DFT results

formula  space group  case  functional  remark  result
hexagonal ordered Zn<sub>0.25</sub>Hg<sub>0.75</sub>S  P6<sub>3</sub>mc  -  r²SCAN  -  electron effective mass 0.05 m_e
hexagonal Fe<sub>7</sub>B<sub>3</sub>  P6<sub>3</sub>mc  -  HSE06  -  density of states within about 0.4 eV of the Fermi level 0.264 states/eV per atom; spin polarisation near the Fermi level -34.54 %; largest spin moment on one atom 2.845 μB
Y2Pd6B  R-3m  (0001) surface, 4.6 Å film  GGA-PBEsol  -  work function 4.28 eV
rhombohedral ordered GaP<sub>0.75</sub>Sb<sub>0.25</sub>  R3m  neutral Ga-on-P antisite (site 2 of 3), 32-atom supercell  MS0  doubtful  net spin moment of the cell 0.224 μB; largest spin moment on one atom 0.051 μB